Q: What does r2SCAN give for magnesium bismuthate (Bi2MgO6) in P42/mnm, #136?
A: The mass density is 7.81 g/cm³, the formation energy ΔEcp relative to the most competing phases is 10 meV atom⁻¹ and the E_coh is 3.98 eV/atom.

Q: What does HSE06 give for Y4Bi2Te3 in R-3m, #166?
A: The calculated minimum direct band gap is 1.30 eV.